Calculated properties

BaMg4Ag (001) [Pmma, #51] by r²SCAN => surface energy 0.5 J/m2
La6HfO12 (10-11) [R-3, #148] by r²SCAN => surface energy 0.5 J/m2
Zn3GaAlO6 [R3m, #160], temperature: 300, grain: 20, mass of: Ga, mass: 114.8 by Boltzmann equation in r²SCAN, with Ga's mass set to 114.8 => share of the lattice thermal conductivity that is tunnelling between modes at 300 K by the Boltzmann equation in r2SCAN, with one element's mass changed 2.00 %, share of the heat-carrying phonons' scattering that is by four-phonon collisions at 300 K by the Boltzmann equation in r2SCAN, with one element's mass changed 6.0 %, free path beyond which half of the heat is carried at 300 K by the Boltzmann equation in r2SCAN, with one element's mass changed 33.0 nm, lattice thermal conductivity along a at 300 K by the Boltzmann equation in r2SCAN, with one element's mass changed 14.63 W/(m K), lattice thermal conductivity along b at 300 K by the Boltzmann equation in r2SCAN, with one element's mass changed 14.63 W/(m K), lattice thermal conductivity along c at 300 K by the Boltzmann equation in r2SCAN, with one element's mass changed 8.98 W/(m K)
LaNiSi2 [Cmcm], (111) surface, no spin by r²SCAN => surface energy 1.3 J/m2
Ti3TaCo8 [R3m, #160] by r²SCAN => bulk modulus 192 GPa
Pb2PtO4 [Pbam, #55] by r²SCAN => free path beyond which half of the heat is carried at 300 K by the Boltzmann equation in r2SCAN 20.7 nm, mean lattice thermal conductivity with one isotope of each element at 300 K by the Boltzmann equation in r2SCAN 2.47 W/(m K), share of the heat-carrying phonons' scattering that is by four-phonon collisions at 300 K by the Boltzmann equation in r2SCAN 12.7 %
Ba2CaC6O6N6 [R-3] by r²SCAN => shear modulus 25 GPa, Young's modulus 65 GPa
Mg2PtO4 (110) [P4322, #95] by r²SCAN+rVV10 => surface energy 1.7 J/m2